Simulation summary

crystal & system & functional & remark & result \\
\hline
bare hexagonal La2O3(0001) & ordered monolayer of the thiol C8H18S (R-SH → RS* + H*, R = octyl, H* on a surface anion) & BEEF-vdW on rev-vdW-DF2 geometries & not checked against measurements; a small difference, which magnifies errors; at one density or more, includes a rearrangement of the surface & ΔE per added molecule (2.99 → 3.74 molecules/nm², ΔE < 0 favorable) -2.5 eV; ΔE per added molecule (3.74 → 4.99 molecules/nm², ΔE < 0 favorable) 1.9 eV \\
clean β-Ga2O3(010) & ordered monolayer of the phosphonic acid C18H39O3P (R-PO(OH)2 → RPO3H* + H*, R = octadecyl, H* on a surface anion) & optB88-vdW on rev-vdW-DF2 geometries & not checked against measurements; the uncoated surface has a lower, rebuilt form; a small difference, which magnifies errors; at one density or more, protons moved, so the layer isn't quite the equation's product; at one density or more, includes a rearrangement of the surface & ΔE per added molecule (1.46 → 2.91 molecules/nm², ΔE < 0 favorable) -5.5 eV; ΔE per added molecule (2.91 → 4.37 molecules/nm², ΔE < 0 favorable) -4.5 eV \\
clean (110) facet of NiAl & ordered monolayer of the carboxylic acid C12H25NO2 (R-COOH → RCOO* + ½ H2, R = 11-aminoundecyl) & optB88-vdW on rev-vdW-DF2 geometries & not checked against measurements; a small difference, which magnifies errors & ΔE per added molecule (3.46 → 4.33 molecules/nm², ΔE < 0 favorable) -3.6 eV \\
unmodified gold (111) & ordered monolayer of the carboxylic acid C13H23F3O2 (R-COOH → RCOO* + ½ H2, R = 12,12,12-trifluorododecyl) & BEEF-vdW on rev-vdW-DF2 geometries & not checked against measurements; without the herringbone reconstruction; a small difference, which magnifies errors & ΔE per added molecule (3.43 → 3.92 molecules/nm², ΔE < 0 favorable) 0.1 eV; ΔE per added molecule (3.92 → 4.58 molecules/nm², ΔE < 0 favorable) -0.4 eV \\
unmodified ruthenium (0001) & ordered monolayer of the sulfonic acid C6H6O3S (R-SO3H → RSO3* + ½ H2, R = phenyl) & BEEF-vdW on rev-vdW-DF2 geometries & not checked against measurements; a small difference, which magnifies errors & ΔE per added molecule (3.17 → 3.97 molecules/nm², ΔE < 0 favorable) -2.4 eV; ΔE per added molecule (3.97 → 4.54 molecules/nm², ΔE < 0 favorable) -0.4 eV \\
unmodified titanium (0001) & ordered monolayer of the phosphonic acid C10H6F17O3P (R-PO(OH)2 → RPO3H* + ½ H2, R = 1H,1H,2H,2H-perfluorodecyl) & optB88-vdW on rev-vdW-DF2 geometries & not checked against measurements; r2SCAN+rVV10's magnetism here may be an artefact; a small difference, which magnifies errors; at one density or more, a packing that reacted further is lower, so the layer may not last; at one density or more, without spin, though the layer may be magnetic & ΔE per added molecule (2.25 → 2.69 molecules/nm², ΔE < 0 favorable) -5.2 eV \\
clean (100) facet of ZrN & ordered monolayer of the thiol C6H6S (R-SH → RS* + ½ H2, R = phenyl) & rev-vdW-DF2 & not checked against measurements; a small difference, which magnifies errors & ΔE per added molecule (3.18 → 3.82 molecules/nm², ΔE < 0 favorable) -1.4 eV; ΔE per added molecule (3.82 → 4.77 molecules/nm², ΔE < 0 favorable) -1.3 eV \\
bare AlN(10-10) & ordered monolayer of the phosphonic acid C18H39O3P (R-PO(OH)2 → RPO3H* + H*, R = octadecyl, H* on a surface anion) & optB88-vdW on rev-vdW-DF2 geometries & not checked against measurements; a small difference, which magnifies errors; at one density or more, protons moved, so the layer isn't quite the equation's product; at one density or more, the molecules pull a cation off the surface, and may etch it & ΔE per added molecule (3.24 → 4.32 molecules/nm², ΔE < 0 favorable) -5.7 eV \\
bare tetragonal SrTiO3(001), SrO-ended & ordered monolayer of the thiol C6H6S (R-SH → RS* + H*, R = phenyl, H* on a surface anion) & rev-vdW-DF2 & not checked against measurements; a small difference, which magnifies errors; at one density or more, protons moved, so the layer isn't quite the equation's product & ΔE per added molecule (3.30 → 4.95 molecules/nm², ΔE < 0 favorable) -1.0 eV \\
adsorbate-free α-Al2O3(1-102) & ordered monolayer of the amine C18H39N (R-NH2 → RNH2*, R = octadecyl) & r²SCAN+rVV10 on rev-vdW-DF2 geometries & not checked against measurements; a small difference, which magnifies errors & ΔE per added molecule (2.74 → 4.11 molecules/nm², ΔE < 0 favorable) -3.7 eV \\
unmodified copper (100) & ordered monolayer of the phosphonic acid C11H23O3P (R-PO(OH)2 → RPO3H* + ½ H2, R = undec-10-enyl) & r²SCAN+rVV10 on rev-vdW-DF2 geometries & not checked against measurements; a small difference, which magnifies errors; at one density or more, a proton has passed between the heads, so the equation gives their average form & ΔE per added molecule (4.51 → 5.26 molecules/nm², ΔE < 0 favorable) -2.3 eV \\
unmodified aluminum (111) & ordered monolayer of the phosphonic acid C6H7O3P (R-PO(OH)2 → RPO3* + H2, R = phenyl) & BEEF-vdW on rev-vdW-DF2 geometries & not checked against measurements; a thicker slab binds a little more weakly; a small difference, which magnifies errors; at one density or more, the molecules pull a cation off the surface, and may etch it & ΔE per added molecule (4.15 → 4.84 molecules/nm², ΔE < 0 favorable) -7.5 eV \\
clean (100) facet of TiC & ordered monolayer of the amine C4H11N (R-NH2 → RNH2*, R = butyl) & r²SCAN+rVV10 on rev-vdW-DF2 geometries & not checked against measurements; a small difference, which magnifies errors & ΔE per added molecule (3.57 → 4.29 molecules/nm², ΔE < 0 favorable) -0.9 eV; ΔE per added molecule (4.29 → 5.36 molecules/nm², ΔE < 0 favorable) -0.9 eV \\
bare rutile TiO2(110) & ordered monolayer of the sulfonic acid C8H18O3S (R-SO3H → RSO3* + H*, R = octyl, H* on a surface anion) & BEEF-vdW on rev-vdW-DF2 geometries & not checked against measurements; sensitive to the slab's thickness; a small difference, which magnifies errors; at one density or more, not every molecule is bonded to the surface; at one density or more, protons moved, so the layer isn't quite the equation's product & ΔE per added molecule (3.49 → 5.23 molecules/nm², ΔE < 0 favorable) -0.9 eV \\
bare rutile GeO2(110) & ordered monolayer of C6H6O (R-OH → RO* + H*, R = phenyl, H* on a surface anion) & r²SCAN+rVV10 on rev-vdW-DF2 geometries & not checked against measurements; sensitive to the slab's thickness; a small difference, which magnifies errors; at one density or more, protons moved, so the layer isn't quite the equation's product & ΔE per added molecule (3.74 → 4.20 molecules/nm², ΔE < 0 favorable) -1.1 eV \\
bare Co(0001) & ordered monolayer of the carboxylic acid C19H38O2 (R-COOH → RCOO* + ½ H2, R = octadecyl) & rev-vdW-DF2 & not checked against measurements; a small difference, which magnifies errors & ΔE per added molecule (3.81 → 4.76 molecules/nm², ΔE < 0 favorable) -2.5 eV; ΔE per added molecule (4.76 → 5.44 molecules/nm², ΔE < 0 favorable) -2.4 eV \\
clean (10-10) facet of GaN & ordered monolayer of the sulfonic acid C6H6O3S (R-SO3H → RSO3* + H*, R = phenyl, H* on a surface anion) & rev-vdW-DF2 & not checked against measurements; a small difference, which magnifies errors & ΔE per added molecule (2.43 → 3.04 molecules/nm², ΔE < 0 favorable) -4.0 eV; ΔE per added molecule (3.04 → 4.06 molecules/nm², ΔE < 0 favorable) -2.7 eV \\
clean (110) facet of RuO2 & ordered monolayer of the thiol C8H18S (R-SH → RS* + H*, R = octyl, H* on a surface anion) & optB88-vdW on rev-vdW-DF2 geometries & not checked against measurements; r2SCAN+rVV10's magnetism here may be an artefact; a small difference, which magnifies errors; at one density or more, without spin, though the layer may be magnetic & ΔE per added molecule (2.55 → 3.40 molecules/nm², ΔE < 0 favorable) -2.2 eV \\
bare WC(0001), ending in W & ordered monolayer of the thiol C18H38S (R-SH → RS* + ½ H2, R = octadecyl) & r²SCAN+rVV10 on rev-vdW-DF2 geometries & not checked against measurements; a small difference, which magnifies errors & ΔE per added molecule (3.90 → 4.55 molecules/nm², ΔE < 0 favorable) -3.5 eV; ΔE per added molecule (4.55 → 5.47 molecules/nm², ΔE < 0 favorable) -1.8 eV \\